{"formula": "MoSi6W2", "sg": "C222", "case": "+2% biaxial (001) strain at constant perpendicular cell length", "xc": "GGA-PBEsol", "wavenumber of the lowest-lying optical phonon at the Brillouin zone centre (negative if imaginary) [1/cm]": 147.9}